Simulation summary

formula, symmetry, case, method, remark, Fermi-contact hyperfine coupling a for silicon-29 [MHz], ²⁹Si anisotropic hyperfine parameter b (with A∥ = a + 2b) [MHz]
4H-silicon carbide, "P6₃mc, No. 186", "complex of Ge replacing Si and vanadium replacing Si, 4H polytype, charge 0, spin 1/2, on the hexagonal site of Si and the quasi-cubic site of Si, about Cs symmetry, nucleus: Si with 4 C at 1.86 to 1.90 Å, 3.15 Å from the atom with the most spin, mean of 2 alike", HSE06, the isotropic part lacks core polarization, -25.1, -1.69
diamond cubic silicon, "Fd3̄m, No. 227", "Se–Sn complex (SeSi–SnSi), charge +1, spin 1/2, about C3v symmetry, nucleus: Si with 4 Si at 2.35 to 2.36 Å, 3.7 Å from the atom with the most spin, mean of 6 alike", HSE06, probably depends on the cell's size; the isotropic part lacks core polarization, -13.7, -0.77
beta-silicon nitride, -, "Tc replacing Si (TcSi), charge -2, spin 1/2, about C1 symmetry, nucleus: Si with 4 N at 1.64 to 1.77 Å, 3.03 Å from the atom with the most spin", DD-PBE0 on HSE06 geometries, the isotropic part lacks core polarization, -13.6, -1.16
sinoite (disilicon dinitride oxide), -, "N–O complex (NO–ON), charge +1, spin 1/2, about C1 symmetry, nucleus: Si with 4 N at 1.70 to 1.72 Å, 1.7 Å from the atom with the most spin", DD-PBE0 on HSE06 geometries, the isotropic part lacks core polarization, 31.1, -0.91
zinc-blende SiGe, -, "Mn replacing Si (MnSi), an ordered alloy, charge -1, spin 2, about Cs symmetry, nucleus: Si with 4 Ge at 2.37 to 2.41 Å, 3.95 Å from the atom with the most spin, mean of 2 alike", HSE06, may be spin-contaminated; the isotropic part lacks core polarization, -4.98, -0.39